Computed values

Compound  System  Method  Effective coordination number (ECN) of Hf  Average bond length lav of Hf [Å]  Effective coordination number (ECN) of N  Average bond length lav of N [Å]
B3-type Al0.67Sc0.33N with cation-site occupancies of 2.08% Zn and 2.08% Hf  relaxed lattice parameters and positions (zero stress), one Al30Sc16HfZnN48 SQS, no configurational averaging  r2SCAN+rVV10  4.0  2.039  3.8  1.955